NiSi2 (Fm-3m), (311) surface, 9.8 Å film | DFT (r2SCAN) | density of states within about 0.2 eV of the Fermi level: 0.259 states/eV per atom
SrCaPtAl (R3m, #160), (11-20) facet, 12.9 Å thick film | r2SCAN+SOC | density of states within about 0.2 eV of the Fermi level: 0.747 states/eV per atom
Cu3Au-type MnPd3 | HISS | density of states within about 0.2 eV of the Fermi level: 0.482 states/eV per atom | spin polarisation near the Fermi level: -61.24 % | largest spin moment on one atom: 4.479 μB [experiment: MnPd3 (phase not stated): ordered moment 4 μB (for Mn, neutron diffraction)]
Ti6In2N, thin (111)-oriented layer, thickness: approx. 10 Å, indexing: ordered cell | hybrid DFT (HSE06) | density of states within about 0.2 eV of the Fermi level: 0.609 states/eV per atom
Mg3YSc3 (P63/m, #176), (0001) facet, 13.1 Å thick film | HSE03 | density of states within about 0.2 eV of the Fermi level: 1.390 states/eV per atom
ordered Cs1.5Rb1.5Bi (P3m1, #156), (11-20) facet, 9.7 Å thick film | DFT (PBEsol) | density of states within about 0.2 eV of the Fermi level: 0.850 states/eV per atom
Hf4NiSi (P4/mcc, #124), (101) facet, 8.0 Å thick film | hybrid DFT (HSE06) | density of states within about 0.2 eV of the Fermi level: 0.648 states/eV per atom
Ca2PdAl3 (P63/mmc, #194), (10-10) facet, 14.5 Å thick film | r2SCAN+SOC (remark: doubtful) | density of states within about 0.2 eV of the Fermi level: 0.366 states/eV per atom
Mg2RhAu (P4/mmm, #123), (110) facet, 9.1 Å thick film | r2SCAN+D3(BJ)-ATM | density of states within about 0.2 eV of the Fermi level: 0.377 states/eV per atom
LaAuAs (P63/mmc, #194), (11-20) facet, 4.4 Å thick film | vdW-DF | density of states within about 0.2 eV of the Fermi level: 0.649 states/eV per atom
BaGaSbF (P4/nmm, #129) | hybrid DFT (HSE06) | density of states within about 0.2 eV of the Fermi level: 0.161 states/eV per atom
iron monoboride (FeB) (Cmcm, #63), (100) facet, 8.5 Å thick film | DFT (LDA) | density of states within about 0.2 eV of the Fermi level: 0.881 states/eV per atom | spin polarisation near the Fermi level: -57.94 % | largest spin moment on one atom: 1.857 μB
MnIr2Ni6 (P-1, #2), (100) facet, 8.6 Å thick film | DFT (r2SCAN) (remark: not the ground state) | density of states within about 0.2 eV of the Fermi level: 0.953 states/eV per atom | spin polarisation near the Fermi level: -51.13 % | largest spin moment on one atom: 3.779 μB
Ti5Ge (Cmmm, #65), (100) facet, 7.8 Å thick film | DFT (PBEsol) | density of states within about 0.2 eV of the Fermi level: 1.357 states/eV per atom
Hf2IrCo2 (P4/mbm, #127) | DFT (r2SCAN) | density of states within about 0.2 eV of the Fermi level: 0.757 states/eV per atom
Pd8Au (I4/mmm, #139), (100) facet, 16.5 Å thick film | DFT (r2SCAN) | density of states within about 0.2 eV of the Fermi level: 1.933 states/eV per atom
TaW2Mo (P4mm, #99), (110) facet, 9.0 Å thick film | r2SCAN+D3(BJ)-ATM | density of states within about 0.2 eV of the Fermi level: 0.647 states/eV per atom
Ni3InAl2 (P4/mmm, #123) | DFT (r2SCAN) | density of states within about 0.2 eV of the Fermi level: 0.356 states/eV per atom
RbPdF6, (11-20) film, about 8 Å thick (on the ordered crystal's own axes) | GAM (remark: doubtful: the average over energy may be far from the value at the Fermi level itself, and can even change the other way) | density of states within about 0.2 eV of the Fermi level: 1.579 states/eV per atom
YNi2SiP (I4mm), (100) surface, 3.9 Å film | MS-B86bl | density of states within about 0.2 eV of the Fermi level: 0.482 states/eV per atom
Sc3Pd2Zn (P4/mmm), (110) surface, 9.3 Å film | r2SCAN-L | density of states within about 0.2 eV of the Fermi level: 0.799 states/eV per atom
MnPt3Cu (Cmcm, #63), (010) facet, 9.2 Å thick film | hybrid DFT (HSE06) (remark: not the ground state) | density of states within about 0.2 eV of the Fermi level: 0.350 states/eV per atom | spin polarisation near the Fermi level: -20.27 % | largest spin moment on one atom: 4.305 μB
MnFe3Co (Cm), (010) surface, 7.9 Å film | DFT (r2SCAN) | density of states within about 0.2 eV of the Fermi level: 0.716 states/eV per atom | spin polarisation near the Fermi level: -60.50 % | largest spin moment on one atom: 3.901 μB
NbWMo4 (Cmm2, #35), (100) facet, 7.9 Å thick film | r2SCAN+SOC | density of states within about 0.2 eV of the Fermi level: 0.814 states/eV per atom